1. surface reaction HCOOH* + I* ⟶ HCOO* + HI* on the Mo(111) slab: r²SCAN+rVV10//rev-vdW-DF2 (remark: the same calculation in rev-vdW-DF2 missed its lab check) E_act vs. separately adsorbed reactants 1.53 eV
2. the reaction Rh(CH2CHCH2)2* + H* → Rh(CH2CHCH2)* + CH3CHCH2* on Rh(111): optB88-vdW//rev-vdW-DF2 (remark: the same calculation in rev-vdW-DF2 missed its lab check; the saddle is only one stage's, and another may be higher; DFT didn't follow the whole path) E_act vs. separately adsorbed reactants 0.87 eV